DFT results

| Crystal | Symmetry | Case | Theory | Remark | Result |
|---|---|---|---|---|---|
| Co4Pd | R-3m, #166 | (10-11) surface, thickness t = 4.4 Å | PBEsol | - | net magnetic moment μ 1.5 μB per atom |
| BaAuGe | P6_3/mmc, #194 | - | r²SCAN+SOC | - | average DOS within approximately ±0.4 eV of the Fermi level 0.705 states/eV per atom |
| Ca2Ni2Ga3 | C2/m, #12 | (0 0 1) surface, thickness t = 12.3 Å | r2SCAN | - | avg. NN distance rNN 2.521 Å; extent of the slab's atomic coordinates along the surface normal 10.95 Å; shortest interatomic distance d_min 2.364 Å |
| PdAu2Zn2 | R-3m, #166 | - | HISS | - | theoretical bandgap energy 0.0 eV |
| SrAuAs | P-6m2, #187 | (11-20) surface, thickness t = 6.7 Å | r2SCAN | - | avg. NN distance rNN 2.731 Å; extent of the slab's atomic coordinates along the surface normal 4.855 Å; shortest interatomic distance d_min 2.511 Å |
| ordered Mg0.875Zn0.125 | P-6m2, #187 | neutral Mg_Zn, in the zinc-rich limit, using a cell of 48 atoms | SCAN+rVV10 | doubtful: it includes the strain energy of another functional's geometry | E_f 0.1 eV |
| RaO (radium oxide) | P6_3/mmc, #194 | (11-20) surface, thickness t = 7.8 Å | r²SCAN+SOC | - | VBM depth below vacuum 2.1 eV |
| MgCdSSe | Pm | (010) surface, 10.4 Å film | PBEsol | - | VBM depth below vacuum 6.1 eV |
| Mo4Rh8CoNi3 | Cm, #8 | - | PBEsol | - | net magnetic moment μ 0.0 μB per atom |
| La4Ru4AlGa | C2, #5 | - | TM | - | average DOS within approximately ±0.4 eV of the Fermi level 0.686 states/eV per atom; formation energy referenced to the C2/c phases of La2Ru2Al and La2Ru2Ga 0.327 meV atom⁻¹ |
| Li2MgSnSe3S | Pc | - | PBEsol | - | heat of formation -1.0 eV/atom |
| Cs2CaCdI6 | - | (10-10) film, thickness ≈ 7 Å, Br substituted for the outermost I | HSE06 | - | VBM depth below vacuum 6.1 eV |